First-principles data

## TMS-functionalized α-cristobalite SiO2(101) with 2.4 O-TMS and 2.4 OH per nm², Al atom (bonded to H and 2 C, and to O of the surface) of intact adsorbed AlHMe2, surface coverage 0.61 nm⁻²
PBEsol ΔSCF on r²SCAN+rVV10 geometries results
remark: its lab check passed, but had no case like this; one of several forms of this termination; its calibration, in a metal, may not carry over
EB(Al 2p3/2) (adsorbate-free surface E_vac = 0, calibrated to one experimental line): 77.43 eV